| Compound | Case | Functional | Remark | ⁶⁷Zn quadrupole coupling constant (C_Q) [MHz] | Asymmetry parameter η of the electric field gradient tensor |
|---|---|---|---|---|---|
| amorphous mixed oxide of indium, gallium and zinc in the atomic proportions 2:1:2 | Zn atom (bonded to 4 O at 1.98 to 2.03 Å), quenched, defect-free, sample ID 2 | r²SCAN | such values missed their lab check; a learned potential made the glass | 35.1 | 0.08 |